Computed values

the reaction CH3OH* → CH3* + OH* on Rh(111) precovered with 3.0 CH2CHCH2 per nm² (1.01 nm² cell) was studied in harmonic transition-state theory on r2SCAN+rVV10//rev-vdW-DF2 (remark: the same calculation in rev-vdW-DF2 missed its lab check on clean surfaces' barriers; a lower path, on which other bonds change too, may exist; the slab's lower magnetic state isn't used), where its 200 °C forward rate constant, log10(k/s⁻¹) equals -8.7, its 300 °C forward rate constant, log10(k/s⁻¹) equals -5.2, its 400 °C forward rate constant, log10(k/s⁻¹) equals -2.6, its base-10 logarithm of the per-site reverse rate constant in s⁻¹ at 300 °C and unit coverages equals -7.6 and its log10 of the reactive sticking coefficient at 300 °C, neglecting site blocking by the layer equals -15.3.
Within harmonic transition-state theory on optB88-vdW//rev-vdW-DF2, the elementary step SiH2Cl2* → SiHCl2* + H* on CoSi(100) (Co/Si termination, PF3 precoverage 4.3 nm⁻²) (simulation cell of 1.17 nm² in the surface plane) (remark: the same calculation in rev-vdW-DF2 missed its lab check on clean surfaces' barriers) is found to have a 200 °C forward rate constant, log10(k/s⁻¹) of 11.6, a 300 °C forward rate constant, log10(k/s⁻¹) of 11.8, a 400 °C forward rate constant, log10(k/s⁻¹) of 12.0, a base-10 logarithm of the per-site reverse rate constant in s⁻¹ at 300 °C and unit coverages of 10.1 and a log10 of the reactive sticking coefficient at 300 °C, neglecting site blocking by the layer of 0.0.
the reaction AlH2(MeCp)* → AlH2* + (MeCp)* on Al-terminated D023-ZrAl3(110) was studied in harmonic transition-state theory on r2SCAN+rVV10//rev-vdW-DF2 (remark: the same calculation in rev-vdW-DF2 missed its lab check on barriers), where its 200 °C forward rate constant, log10(k/s⁻¹) equals 6.3, its 300 °C forward rate constant, log10(k/s⁻¹) equals 7.5, its 400 °C forward rate constant, log10(k/s⁻¹) equals 8.4, its base-10 logarithm of the per-site reverse rate constant in s⁻¹ at 300 °C and unit coverages equals 10.7 and its common logarithm of the reaction probability per molecule striking the surface from the gas at 300 °C equals 0.0.
Within harmonic transition-state theory on rev-vdW-DF2, the reaction Mo((CH3)3CN)2(N(CH3)2)2* → Mo((CH3)3CN)2(CH3NCH2)(N(CH3)2)* + H* on Si-terminated tetragonal MoSi2(112) precovered with 4.8 CH3 per nm² (simulation cell of 1.65 nm² in the surface plane) (remark: this method missed its lab check on clean surfaces' barriers; the barrier may be too high, as the path starts above the reactants' lowest state; the surface itself rearranges; the layer rearranges into a higher form than its reference, and a lower one may exist; may be too fast, as any rise to the separated fragments isn't counted) is found to have a 200 °C forward rate constant, log10(k/s⁻¹) of -7.2, a 300 °C forward rate constant, log10(k/s⁻¹) of -3.9, a 400 °C forward rate constant, log10(k/s⁻¹) of -1.6 and a log10 of the reactive sticking coefficient at 300 °C, neglecting site blocking by the layer of -18.1.
the reaction Pt(CH3)3(Cp)* → Pt(CH3)2(Cp)* + CH3* on Si-terminated PtSi(011) (axes b < a < c) precovered with 15.8 Si per nm² (1.58 nm² cell) was studied in harmonic transition-state theory on optB88-vdW//rev-vdW-DF2 (remark: the same calculation in rev-vdW-DF2 missed its lab check on clean surfaces' barriers; the surface itself rearranges; the search may have missed a lower arrangement of the layer; may be too fast, as any rise to the separated fragments isn't counted), where its 200 °C forward rate constant, log10(k/s⁻¹) equals 4.3, its 300 °C forward rate constant, log10(k/s⁻¹) equals 5.8, its 400 °C forward rate constant, log10(k/s⁻¹) equals 6.9 and its common logarithm of the reaction probability per molecule striking the surface from the gas at 300 °C equals -5.8.
the reaction ZrF4* + H* → ZrF3* + HF* on Si-terminated ZrSi2(021) (axes c < a < b) was studied in harmonic transition-state theory on RPBE//rev-vdW-DF2 (remark: the path's real top is probably higher; only an estimate, as no saddle converged), where its log10(kf/s⁻¹) at 200 °C, per site at unit coverages equals -3.0, its log10(kf/s⁻¹) at 300 °C, per site at unit coverages equals 0.1, its log10(kf/s⁻¹) at 400 °C, per site at unit coverages equals 2.3 and its base-10 logarithm of the per-site reverse rate constant in s⁻¹ at 300 °C and unit coverages equals 9.5.
Within harmonic transition-state theory on r2SCAN+rVV10//rev-vdW-DF2, the reaction MoH2(EtCp)2* → MoH2(cyclo[C(CH2CH2)CHCHCHCH])(EtCp)* + H* on Mo(110) precovered with 9.1 CO per nm² (simulation cell of 1.75 nm² in the surface plane) (remark: the same calculation in rev-vdW-DF2 missed its lab check on clean surfaces' barriers; an adsorbate's ring lies on the surface, and has nearly left its metal; an adsorbed state may be short-lived; the barrier may be far too high, as the path may not begin at the reactant's lowest pose; may be too fast, as any rise to the separated fragments isn't counted) is found to have a 200 °C forward rate constant, log10(k/s⁻¹) of -15.3, a 300 °C forward rate constant, log10(k/s⁻¹) of -10.5 and a 400 °C forward rate constant, log10(k/s⁻¹) of -7.1.
the dissociation of SiClF* into SiCl* and F* on the Si-terminated HfSi(210) surface (lattice parameters b < c < a) was studied in harmonic transition-state theory on rev-vdW-DF2 (remark: this method missed its lab check on barriers), where its 200 °C forward rate constant, log10(k/s⁻¹) equals 9.0, its 300 °C forward rate constant, log10(k/s⁻¹) equals 9.7, its 400 °C forward rate constant, log10(k/s⁻¹) equals 10.2 and its base-10 logarithm of the per-site reverse rate constant in s⁻¹ at 300 °C and unit coverages equals 7.5.
Si2Cl6* → 2 SiCl3* over Si-precovered, Si-terminated CoSi2(111) at an extra Si density of 16.1 nm⁻² (simulation cell of 1.12 nm² in the surface plane) was studied in harmonic transition-state theory on optB88-vdW//rev-vdW-DF2 (remark: the same calculation in rev-vdW-DF2 missed its lab check on clean surfaces' barriers; a lower path, on which other bonds change too, may exist; only an estimate, as no saddle converged; may be too fast, as any rise to the separated fragments isn't counted), where its 200 °C forward rate constant, log10(k/s⁻¹) equals -1.7, its 300 °C forward rate constant, log10(k/s⁻¹) equals 0.9, its 400 °C forward rate constant, log10(k/s⁻¹) equals 2.7 and its common logarithm of the reaction probability per molecule striking the surface from the gas at 300 °C equals -11.0.
the elementary step (CH3)3CNH2* → CH3C(CH2)(CH3)NH2* + H* on the Ir(111) surface precovered by 2.5 Me-amd nm⁻² (1.61 nm² cell, Me-amd: N,N'-dimethylacetamidinate) was studied in harmonic transition-state theory on rev-vdW-DF2 (remark: this method missed its lab check on clean surfaces' barriers; may be too fast, as any rise to the separated fragments isn't counted), where its 200 °C forward rate constant, log10(k/s⁻¹) equals 5.6, its 300 °C forward rate constant, log10(k/s⁻¹) equals 6.8 and its 400 °C forward rate constant, log10(k/s⁻¹) equals 7.7.
Within harmonic transition-state theory on r2SCAN+rVV10//rev-vdW-DF2, the reaction Me-amd* → CH3NC(CH2)NCH3* + H* on Al/Cu-terminated θ-CuAl2(101) (Me-amd: N,N'-dimethylacetamidinate) (remark: the same calculation in rev-vdW-DF2 missed its lab check on barriers) is found to have a 200 °C forward rate constant, log10(k/s⁻¹) of 1.5, a 300 °C forward rate constant, log10(k/s⁻¹) of 3.4, a 400 °C forward rate constant, log10(k/s⁻¹) of 4.7 and a base-10 logarithm of the per-site reverse rate constant in s⁻¹ at 300 °C and unit coverages of 7.1.
the surface reaction Hf(NH3)F2(ads) → Hf(NH2)(HF)F(ads) on HfN(100) with Hf/N termination was studied in harmonic transition-state theory on r2SCAN+rVV10//rev-vdW-DF2 (remark: the same calculation in rev-vdW-DF2 missed its lab check on barriers; the path's real top is probably higher; probably too high; only an estimate, as no saddle converged), where its 200 °C forward rate constant, log10(k/s⁻¹) equals -13.5, its 300 °C forward rate constant, log10(k/s⁻¹) equals -8.7, its 400 °C forward rate constant, log10(k/s⁻¹) equals -5.3 and its log10 kr (s⁻¹) for the reverse reaction at 300 °C equals 4.5.
Within harmonic transition-state theory on rev-vdW-DF2, the reaction IrCl(CO)3* → IrCl(CO)2* + CO* on Si-terminated IrSi(011) (axes b < a < c) precovered with 3.8 N(CH3)2 per nm² (1.57 nm² cell) (remark: this method missed its lab check on clean surfaces' barriers; it may split as it lands; the saddle has no imaginary mode on a rigid slab; may be too fast, as any rise to the separated fragments isn't counted) is found to have a 200 °C forward rate constant, log10(k/s⁻¹) of 12.2, a 300 °C forward rate constant, log10(k/s⁻¹) of 12.3 and a 400 °C forward rate constant, log10(k/s⁻¹) of 12.3.
the reaction SiICH3* → CH3* + SiI* on Si/Ti-terminated Ti5Si3(0001) was studied in harmonic transition-state theory on optB88-vdW//rev-vdW-DF2 (remark: the same calculation in rev-vdW-DF2 missed its lab check on barriers; the program warned about an electronic state; the saddle has no imaginary mode on a rigid slab), where its 200 °C forward rate constant, log10(k/s⁻¹) equals 1.1, its 300 °C forward rate constant, log10(k/s⁻¹) equals 3.4, its 400 °C forward rate constant, log10(k/s⁻¹) equals 4.9 and its base-10 logarithm of the per-site reverse rate constant in s⁻¹ at 300 °C and unit coverages equals 1.2.
the elementary step *CH3CH2CH2CH3 → *CH3CH2CH2CH2 + *H on the Si/Ti-terminated (131) facet of TiSi2 (C54 structure, a < b < c) was studied in harmonic transition-state theory on rev-vdW-DF2 (remark: this method missed its lab check on barriers; the barrier may be too low, as DFT didn't follow the whole path), where its 200 °C forward rate constant, log10(k/s⁻¹) equals 5.7, its 300 °C forward rate constant, log10(k/s⁻¹) equals 6.9, its 400 °C forward rate constant, log10(k/s⁻¹) equals 7.7, its base-10 logarithm of the per-site reverse rate constant in s⁻¹ at 300 °C and unit coverages equals 8.4 and its common logarithm of the reaction probability per molecule striking the surface from the gas at 300 °C equals -3.5.
the reaction SiHCl3* → SiHCl2* + Cl* on Si-terminated NbSi2(10-12) precovered with 3.9 CH3O per nm² (simulation cell of 1.53 nm² in the surface plane) was studied in harmonic transition-state theory on optB88-vdW//rev-vdW-DF2 (remark: the same calculation in rev-vdW-DF2 missed its lab check on clean surfaces' barriers; it may split as it lands; the path may rise further; only an estimate, as no saddle converged; may be too fast, as any rise to the separated fragments isn't counted), where its 200 °C forward rate constant, log10(k/s⁻¹) equals 7.7, its 300 °C forward rate constant, log10(k/s⁻¹) equals 8.5 and its 400 °C forward rate constant, log10(k/s⁻¹) equals 9.0.
Within harmonic transition-state theory on RPBE//rev-vdW-DF2, the reaction CH2CHC* → CHCHC* + H* on Pt(111) is found to have a 200 °C forward rate constant, log10(k/s⁻¹) of 1.6, a 300 °C forward rate constant, log10(k/s⁻¹) of 3.6, a 400 °C forward rate constant, log10(k/s⁻¹) of 5.1 and a base-10 logarithm of the per-site reverse rate constant in s⁻¹ at 300 °C and unit coverages of 6.7.
CH3CH2I* → CH3CHI* + H* on Ru(0001) with 1.9 nm⁻² of preadsorbed 1,3-cyclohexadiene (1.59 nm² cell, chd: 1,3-cyclohexadiene) was studied in harmonic transition-state theory on rev-vdW-DF2 (remark: this method missed its lab check on clean surfaces' barriers; only an estimate, as no saddle converged; further bonds break past the saddle), where its 200 °C forward rate constant, log10(k/s⁻¹) equals -0.8, its 300 °C forward rate constant, log10(k/s⁻¹) equals 1.6 and its 400 °C forward rate constant, log10(k/s⁻¹) equals 3.3.
Within harmonic transition-state theory on RPBE//rev-vdW-DF2, the dissociation of SiH3CH3* into SiH2CH3* and H* on the Si-terminated Mo3Si(110) surface precovered with 17.7 Si atoms/nm² (simulation cell of 1.35 nm² in the surface plane) (remark: the search may have missed a lower arrangement of the layer; the reactant is unbound in this method, so this means little) is found to have a 200 °C forward rate constant, log10(k/s⁻¹) of 4.0, a 300 °C forward rate constant, log10(k/s⁻¹) of 5.3 and a 400 °C forward rate constant, log10(k/s⁻¹) of 6.2.
Within harmonic transition-state theory on optB88-vdW//rev-vdW-DF2, Ni(iPr-amd)2* → Ni(CH3CH(CH2)NC(CH3)NCH(CH3)CH3)(iPr-amd)* + H* on the mixed Al/Ni-terminated NiAl(110) surface bearing 4.9 C2H5 per nm² (1.64 nm² cell, iPr-amd: N,N'-diisopropylacetamidinate) (remark: the same calculation in rev-vdW-DF2 missed its lab check on clean surfaces' barriers; the barrier may be too high, as the path starts above the reactants' lowest state; may be too fast, as any rise to the separated fragments isn't counted) is found to have a 200 °C forward rate constant, log10(k/s⁻¹) of -11.3, a 300 °C forward rate constant, log10(k/s⁻¹) of -7.3, a 400 °C forward rate constant, log10(k/s⁻¹) of -4.5 and a log10 of the reactive sticking coefficient at 300 °C, neglecting site blocking by the layer of -15.2.
Within harmonic transition-state theory on optB88-vdW//rev-vdW-DF2, the reaction Ni(CH3NC(CH3)NCH2)(Me-amd)* → Ni(Me-amd)* + CH3NC(CH3)NCH2* on Al-terminated Ni2Al3(10-11) (Me-amd: N,N'-dimethylacetamidinate) (remark: the same calculation in rev-vdW-DF2 missed its lab check on barriers) is found to have a 200 °C forward rate constant, log10(k/s⁻¹) of 4.4, a 300 °C forward rate constant, log10(k/s⁻¹) of 6.1, a 400 °C forward rate constant, log10(k/s⁻¹) of 7.3 and a base-10 logarithm of the per-site reverse rate constant in s⁻¹ at 300 °C and unit coverages of -0.2.
Within harmonic transition-state theory on RPBE//rev-vdW-DF2, the reaction Ru(PF3)* → Ru* + PF3* on Al/Ru-terminated RuAl(110) is found to have a 200 °C forward rate constant, log10(k/s⁻¹) of 8.5, a 300 °C forward rate constant, log10(k/s⁻¹) of 9.1, a 400 °C forward rate constant, log10(k/s⁻¹) of 9.6 and a base-10 logarithm of the per-site reverse rate constant in s⁻¹ at 300 °C and unit coverages of 5.3.
the reaction Mo((CH3)3CN)2(NH3)* → Mo((CH3)3CNH)((CH3)3CN)(NH2)* on Mo/N-terminated β-Mo2N(001) was studied in harmonic transition-state theory on RPBE//rev-vdW-DF2 (remark: the program warned about an electronic state), where its 200 °C forward rate constant, log10(k/s⁻¹) equals 2.5, its 300 °C forward rate constant, log10(k/s⁻¹) equals 4.2, its 400 °C forward rate constant, log10(k/s⁻¹) equals 5.4 and its log10 kr (s⁻¹) for the reverse reaction at 300 °C equals 4.8.
the reaction Co(CH2CHCH2)(CO)3* + O* → Co(CH2CHCH2)(CO)2* + CO2* on Co(0001) was studied in harmonic transition-state theory on RPBE//rev-vdW-DF2 (remark: a ligand is bound by another atom than usual; the saddle is only one stage's, and another may be higher; DFT didn't follow the whole path), where its log10(kf/s⁻¹) at 200 °C, per site at unit coverages equals -2.7, its log10(kf/s⁻¹) at 300 °C, per site at unit coverages equals 0.0 and its log10(kf/s⁻¹) at 400 °C, per site at unit coverages equals 1.8.